compound	space group	case	functional	computed electronic band gap [eV]
Au-Cu-Sn compound Au2CuSn3	Cm, No. 8	-3% equibiaxial strain in (010)	GGA-PBEsol	0.00